First-principles data

crystal & symmetry & method & lowest optical phonon at the zone centre (negative if imaginary) [cm⁻¹] \\
\hline
orthorhombic SbB7N8 & Amm2, no. 38 & GFN1-xTB (tight binding) & -596.5 \\